Calculated properties

DFT (PBEsol) gives AgTlSe2 (11-20) [R3m] (6.5-Å-thick slab) an electron affinity χ of 5.07 eV.

rev-vdW-DF2 predicts that SnSiGe2 (11-20) [P3m1] (film thickness: 6.2 Å, termination: H) has an electron affinity χ of 3.43 eV.

r2SCAN meta-GGA predicts that a (11-20)-oriented surface of InGaZnO4 (indium gallium zinc oxide) [R3m] (5.0-Å-thick slab) has an electron affinity χ of 4.38 eV.

DFT (PBEsol) gives chalcopyrite magnesium silicon nitride (110) [I-42d] (14.7-Å-thick slab) an electron affinity χ of 2.60 eV.